At the r2SCAN level, AgLaOTe in #129 shows a minimum lanthanum–oxygen bond distance d_min of 2.41 angstrom and a minimum silver–tellurium bond distance d_min of 2.90 angstrom.

According to r2SCAN+U, Cr5Sr5O14 in #166 has a minimum chromium–oxygen bond distance d_min of 1.69 angstrom and a minimum strontium–oxygen bond distance d_min of 2.45 angstrom.

At the r2SCAN level, In2Si2O7 in #227 shows a minimum silicon–oxygen bond distance d_min of 1.80 angstrom and a minimum indium–oxygen bond distance d_min of 2.04 angstrom.

According to r2SCAN, ZnBa2TeO6 in #225 has a minimum tellurium–oxygen bond distance d_min of 1.94 angstrom, a minimum zinc–oxygen bond distance d_min of 2.13 angstrom and a minimum barium–oxygen bond distance d_min of 2.88 angstrom.